With PET-OMat-S (machine-learned potential), we obtain for Zr3MoRh2 (P4/mmm, no. 123) a B0 of 153 GPa.
Calculations on PbZn3TeSSe2 (Cm, no. 8) with PBEsol yield a B0 of 46 GPa.
Calculations on CaZrB4 (P6/mmm, no. 191) with PBEsol yield a B0 of 174 GPa.
With LDA, we obtain for AgCdHgGaTe4 (I-4) a B0 of 49 GPa.
With PBEsol, we obtain for InBSb2 (P-4m2, no. 115) a B0 of 62 GPa.
With PET-OMat-S (machine-learned potential), we obtain for TiTaNb2N4 (P4mm) a B0 of 289 GPa.
With PBEsol, we obtain for ZrNb3C2N2 (Pmmm, no. 47) a B0 of 309 GPa.
Calculations on Sn2TiO4 (P-3m1, no. 164) with PBEsol yield a B0 of 78 GPa.
Calculations on Ba3OSe2 (P-3m1) with PBEsol yield a B0 of 47 GPa.
Calculations on VSiO2 (R-3m, no. 166) with SevenNet-l3i5 (machine-learned potential) yield a B0 of 341 GPa.
Calculations on BaSrTe2 (R3m, no. 160) with PET-MAD-S 1.6 (machine-learned potential) yield a B0 of 32 GPa.
With HSE06, we obtain for Ti2Au (I4/mmm, no. 139) a B0 of 151 GPa.
Calculations on In2Al2As3Sb (Pmm2) with PBEsol yield a B0 of 59 GPa.
With HSE06, we obtain for Ta3ZrW2 (P4/mmm) a B0 of 195 GPa.
Calculations on Ba4Pd3PtTe4 (C2) with SevenNet-l3i5 (machine-learned potential) yield a B0 of 58 GPa.
With PBEsol, we obtain for Hf4ZrN4 (I4/m, no. 87) a B0 of 240 GPa.
With MACE-MPA-0+D3(BJ) (machine-learned potential), we obtain for MgCd2ZnTe4 (Cm, no. 8) a B0 of 42 GPa.
Calculations on Ca2GeSe3 (P-3m1, no. 164) with PBEsol yield a B0 of 56 GPa.
Calculations on Y2RuPdZn (Imm2) with PET-OMat-S (machine-learned potential) yield a B0 of 96 GPa.
With HISS, we obtain for CdB2ZrS3O3 (P1, no. 1) a B0 of 36 GPa.
With PET-OMAD-S (machine-learned potential), we obtain for InGa3Al2N6 (Pmm2, no. 25) a B0 of 175 GPa.
With MACE-MPA-0 (machine-learned potential), we obtain for Ta3Al5 (Pmmm, no. 47) a B0 of 167 GPa.
Calculations on In4PAs2Sb (P-4m2) with PET-OMat-S (machine-learned potential) yield a B0 of 47 GPa.
With r2SCAN, we obtain for YCu4In (F-43m, no. 216) a B0 of 114 GPa.
Calculations on Ti3Mn2Fe (P4/mmm, no. 123) with PBEsol yield a B0 of 189 GPa.
Calculations on Sc6SnSiO2 (Fm-3m, no. 225) with MACE-MPA-0 (machine-learned potential) yield a B0 of 97 GPa.
Calculations on HfTiGaC (P-3m1, no. 164) with PBEsol yield a B0 of 147 GPa.
Calculations on Mg3Cd3Zn4Sn2 (I4/mmm, no. 139) with PET-OMAD-S (machine-learned potential) yield a B0 of 56 GPa.
Calculations on TaHfWMo (P4mm, no. 99) with HSE06 yield a B0 of 200 GPa.
With rVV10, we obtain for Sc2AsPSe8 (P1, no. 1) a B0 of 32 GPa.
With GAM, we obtain for Ta3NbCo4Si4 (P-43m, no. 215) a B0 of 218 GPa.
Calculations on Zn4SnSiO8 (I-4, no. 82) with SevenNet-0 (machine-learned potential) yield a B0 of 111 GPa.